First-principles data

| Compound | Space group | Case | Theory | Result |
|---|---|---|---|---|
| brannerite-type ZnV2O6 | C2/m | (201) surface, ending in O over O | r²SCAN | Δz of surface O (positive away from the slab center) 0.15 Å |
| hafnium disulfide | No. 227 | (100) facet, HfS2-terminated, with HfS2 beneath | r²SCAN | Δz of surface Hf (positive away from the slab center) -0.25 Å |